hybrid DFT (HSE06) gives Hf-site In next to O-site S (In_Hf–S_O) in monoclinic HfO₂ (charge 0, spin 1/2, on the O site with 3 Hf at a mean 2.08 Å, about C1 symmetry, nucleus: In with 5 O at 2.07 to 2.38 Å and 1 S at 2.36 Å, part of the defect, 2.36 Å from the atom with the most spin) (remark: this charge is never the stable one; the isotropic part lacks core polarization) a principal ¹¹⁵In hyperfine value (smallest in size) of 39.9 MHz, a principal ¹¹⁵In hyperfine value (middle in size) of 43.8 MHz and a principal ¹¹⁵In hyperfine value (largest in size) of 71.2 MHz. hybrid DFT (HSE06) predicts that In-site Be (Be_In) in c-In₂O₃ (charge +1, spin 1, on the In site with 6 O at a mean 2.19 Å, about C1 symmetry, nucleus: In with 6 O at 2.14 to 2.32 Å, 2.14 Å from the atom with the most spin) (remark: a lower, rearranged state exists; the isotropic part lacks core polarization) has a principal ¹¹⁵In hyperfine value (smallest in size) of -60.6 MHz, a principal ¹¹⁵In hyperfine value (middle in size) of -62.9 MHz and a principal ¹¹⁵In hyperfine value (largest in size) of -66.0 MHz.